Computed values

* C on O's site with added H near the interface of amorphous HfO2 on amorphous InGaZn4O7, 0.2 Å into the amorphous HfO2 from interface 1: TASK (remark: one site in one model; one charge is only metastable; the glass itself may hold the carrier; the passivant doesn't stay bonded at the defect; includes a wider rearrangement of the stack; its depth differs with its charge; the same calculation in HSE06 missed its lab check) transition level above valence band of amorphous InGaZn4O7 (+1/0) 2.72 eV
* a regular O atom (as a self-trapping site) near the interface of amorphous Al2O3 on amorphous InGaZn4O7, 3.0 Å into the amorphous Al2O3 from interface 1, at a site bonded to 2 Al: TASK (remark: one site in one model; one charge is only metastable; the glass itself may hold the carrier; the same calculation in HSE06 missed its lab check) transition level above valence band of amorphous InGaZn4O7 (+1/0) -0.77 eV